- Yb4As2O (space group I4/mmm): MACE-MPA-0 (machine-learned potential) ΔH_f -1.89 eV/atom
- Sc6SnGeN (space group F-43m): PET-OMat-S (machine-learned potential) atomic volume 19.5 Å3/atom
- Rh2GaAs (space group Pmc2_1): r2SCAN+SOC (remark: doubtful: it includes the strain energy of another functional's geometry) ΔH_f -0.58 eV/atom
- CdMoF6 (space group R-3), -1.6% biaxial strain in the (0001) plane: DFT-r2SCAN net spin moment 0.25 μB per atom